DFT results

| crystal | symmetry | functional | result |
|---|---|---|---|
| Bi2GeI2 | R-3m | r²SCAN+rVV10 | calculated electronic band gap 0.4 eV |
| RhIrP | F-43m | r2SCAN meta-GGA | phonon-limited resistivity at 300 K along the most conductive direction (r2SCAN) 3.71 μΩ-cm; ratio of the largest to the smallest principal resistivity calculated with r2SCAN 1; phonon-limited resistivity at 77 K from the Ziman formula (r2SCAN) 0.53 μΩ-cm; r2SCAN phonon-limited TCR at 300 K 0.38 % per K; Drude momentum relaxation time at T = 300 K calculated with r²SCAN 24.1 fs; r2SCAN plasma frequency 7.41 eV |